Within DD-PBE0 on HSE06 geometries, Al on Hf's site next to N on O's site in HfO2 [Pca21] (charge -1, spin 1/2, on the O site with 3 Hf at a mean 2.10 Å, about C1 symmetry, nucleus: O with 3 Hf at 2.04 to 2.14 Å, 2.88 Å from the atom with the most spin) (remark: the electron may be partly the host's own) is found to have an isotropic ¹⁷O hyperfine coupling a of -7.65 MHz, an axial ¹⁷O hyperfine coupling b (A∥ = a + 2b) of -3.30 MHz, a quadrupole coupling eQVzz/h of ¹⁷O of 1.90 MHz and a net spin on the atom (in its Voronoi cell) of 0.018 electrons.
Within RPBE-D3//r2SCAN+rVV10, ZrCl₄ on AlN(101̄0) where each outermost Al holds one OH and each outermost N holds one H (coverage 1.08 × 10¹⁴ cm⁻², molecular state) (remark: not checked against measurements; the surface is metastable, as it has a lower form) is found to have an adsorption energy (negative if bound) of -1.92 eV.
Within RPBE//rev-vdW-DF2, the reaction IrCl(CO)3* → Ir(CO)3* + Cl* on Al/Ir-terminated IrAl(110) precovered with 7.8 H per nm² (1.02 nm² cell) (remark: a bond is so stretched that an adsorbate may be little more than its pieces; an adsorbed state may be short-lived) is found to have an activation barrier from the adsorbed reactant of 0.17 eV.
Within LAK on r2SCAN geometries, an O atom (bonded to 4 Zn at 1.88 to 2.02 Å) (the higher in coupling of 2 such) in a-InZnO (In:Zn = 1:5) (pristine, quenched model 6) (remark: such values missed their lab check; a learned potential made the glass) is found to have a quadrupole coupling C_Q of ¹⁷O of 1.28 MHz.
Within r2SCAN, a regular Si-Si bond with added N near the interface of SiO2 on Si(001) (model 3) (1.6 Å into the Si from interface 1) (remark: one site in one model; the defect moves or rebonds away from this site; its rebonding leaves an atom further out short of a bond; the same calculation in HSE06 missed its lab check) is found to have a transition level above valence band of Si (+1/-1) of 0.72 eV.
2D Pb₂SSe (SnS prototype), top Pb+S, bottom Pb+Se (structural relaxation initialized in a polar state) was studied in r2SCAN+rVV10 (remark: not checked against measurements), where its valence band maximum relative to the vacuum above (at 0.84 of the way from Γ to X) equals -4.511 eV and its conduction band minimum relative to the vacuum above (at 0.84 of the way from Γ to X) equals -2.699 eV.
The reaction O-H* + Si(OMe)4 + NH3 → O-Si(OMe)3* + MeOH + NH3 (first ligand exchange) on α-cristobalite SiO2(101) with 4.9 single silanols per nm² (1.63 nm² cell) was studied in HSE06-D3(BJ)//r2SCAN+rVV10 (remark: r2SCAN+rVV10 missed its lab check on barriers; a lower path may exist), where its activation barrier (from the adsorbed state) equals 0.76 eV, its transition-state energy (relative to the separated reactants) equals -1.03 eV, its reverse barrier (from the adsorbed products) equals 0.75 eV and its overall barrier (largest rise from any state to a later one, desorption included) equals 1.09 eV.
cubic Ru (ruthenium) [Fm3̄m, cubic] (under uniaxial compression along [100], all other stress components relaxed) was studied in r2SCAN (remark: run without spin, though a magnetic state lies lower at the highest stress), where its transverse strain (along [010], at 0.8% compressive strain) equals 0.3 %, its transverse strain (along [010], at 2% compressive strain) equals 0.7 %, its transverse strain (along [010], at 4% compressive strain) equals 1.4 %, its transverse strain (along [010], at 6% compressive strain) equals 2.1 % and its transverse strain (along [010], at 8% compressive strain) equals 2.9 %.
The nearest metal to an H on metal at an O vacancy holding one H (charge +1) in a-InZnO (In:Zn = 2:1) was studied in r2SCAN (remark: such values missed their lab check; a learned potential made the glass; some sites include a lasting rearrangement of the glass), where its size of the quadrupole coupling C_Q of ⁶⁷Zn (mean over 7 sites where that is Zn) equals 24.8 MHz, its size of the quadrupole coupling C_Q of ⁶⁷Zn (lowest of 7 sites where that is Zn) equals 15.6 MHz, its size of the quadrupole coupling C_Q of ⁶⁷Zn (highest of 7 sites where that is Zn) equals 34.9 MHz and its scatter (1σ) of the size of the quadrupole coupling C_Q of ⁶⁷Zn (over 7 sites where that is Zn) equals 7.5 MHz.
Within B2GP-PLYP-D3(BJ)//ωB97X-D3(BJ), the gas-phase ion-pair formation e⁻ + SbCl2(NEtMe) → SbCl(NEtMe)⁺ + Cl⁻ + e⁻ (remark: not checked against measurements) is found to have a thermochemical threshold energy at 0 K of 6.56 eV.
Sc_Si at the Si core of the 30° Shockley partial dislocation in cubic SiC (silicon carbide) [F4̄3m, cubic] (Burgers vector 1/6⟨112⟩, line along ⟨110⟩, glide plane (111), core structure: glide set, with its core atoms paired along the line, one defect per 12.3 Å of line) was studied in r2SCAN (remark: not checked against measurements), where its transition level above the bulk valence band (+1/-1, at the core) equals 1.06 eV and its transition level above the bulk valence band (0/-1, in the bulk) equals 0.31 eV.
The reaction N(surface) + 3 HBr(g) → 3 Br(surface) + NH3(g) on bromine-modified β-Si₃N₄(101̄0), obtained from the clean surface by replacing 2.3 N/nm² with 3 Br apiece (1.32 nm² slab cell) was studied in HSE06//r2SCAN+rVV10 (remark: not checked against measurements; a rebuilt layer, which a real surface needn't reach), where its mean reaction energy (from zero up to this coverage) equals -4.38 eV and its mean reaction energy (from 1.5 per nm² up to this coverage) equals -2.81 eV.
Within r2SCAN on r2SCAN+rVV10 geometries, a C atom (bonded to 3 C) of intact adsorbed Ru(EtCp)2 on clean Ge(100)-p(2×2) surface with asymmetric dimers (surface concentration Γ = 0.78 nm⁻²) (remark: partly dissociated, with a bond stretched by over 18%) is found to have a Bader charge of C (ground state) of -0.03 e.
Within rev-vdW-DF2, the decomposition of surface-bound NHN to surface-bound NH and nitrogen adatom on Ir(100) (remark: this method missed its lab check) is found to have an activation barrier from the adsorbed reactant of 0.51 eV.
Within r2SCAN, an O atom (bonded to 1 In, 2 Ga and 1 Zn; 3.81 Å from the defect) at interstitial H (charge +1; as a hydroxyl; nearest metals Ga at 2.5 Å, Ga at 2.6 Å, Ga at 2.6 Å, Ga at 3.1 Å and Ga at 3.2 Å) in a-In–Ga–Zn–O with cation ratio In:Ga:Zn = 1:4:1 (remark: not checked against measurements; a learned potential made the glass; without the cell's charged background, about 0.2 eV higher per unit of positive charge; with the core hole its sign may differ) is found to have an initial-state O 1s binding-energy shift (relative to its element's mean in the defect-free film) of 0.66 eV and an initial-state O 1s binding-energy shift (relative to the same atom without the defect) of 0.19 eV.
Zn/Mo co-doped tetragonal ZrO₂ (P42/nmc) with 6.25% Zn and 6.25% Mo on the cation sites (fully relaxed, single Zr₂₈Zn₂Mo₂O₆₄ SQS) was studied in r2SCAN+rVV10 (remark: this method missed its lab check; the tetragonal cell is distorted, and is tetragonal only on average; the cell is held, and may deform if free), where its mean static permittivity (at fixed strain) equals 38.6, its lowest principal static permittivity (at fixed strain) equals 21.0, its middle principal static permittivity (at fixed strain) equals 44.0 and its highest principal static permittivity (at fixed strain) equals 51.0.